First-principles data

Within r2SCAN + Boltzmann transport, fcc Ir(100) under a thin melt-quenched Ru layer (layer of 27 atoms per nm², mean of 2 samples, 118 Å² surface cell) (remark: this method missed its lab check; a learned potential made the layer; so thin a layer can crystallize, which makes the result depend on the cell) is found to have a drift-momentum loss fraction 1 − p on electron scattering (specular = 0) of 0.445 and a (ρ_film − ρ_0)·t/2 for a thick film with two identical surfaces of 3.30 μΩ cm nm.
Ti(OiPr)4 adsorbed on bare Ir(111) (undissociated, 0.63 molecules/nm²) was studied in r2SCAN+rVV10, where its shortest bond length between an O atom of the adsorbate and an Ir atom of the surface equals 2.18 angstrom, its maximum adsorption-induced Ti–O bond length change equals 0.072 angstrom, its maximum adsorption-induced C–O bond length change equals 0.030 angstrom and its maximum adsorption-induced C–H bond length change equals 0.023 angstrom.
the gas-phase reaction Co(C5Me5)2 → Co(C5Me5) + C5Me5 was studied in ωB97M(2)//PBE0-D3(BJ) (remark: not checked against measurements; far from the other functionals; a ground state's spin is unsure), where its BDE at 298 K equals 497.4 kJ mol⁻¹.
An interstitial N atom (N_i) in GaAs (charge 0, spin 1/2, about C2v symmetry, nucleus: N with 1 As at 1.78 Å and 2 Ga at 1.91 to 1.92 Å, part of the defect, 1.78 Å from the atom with the most spin) was studied in r2SCAN on HSE06 geometries, where its ¹⁴N quadrupole coupling constant e²qQ/h equals -4.32 MHz and its spin density integrated over the atom's Voronoi cell equals 0.071 electrons.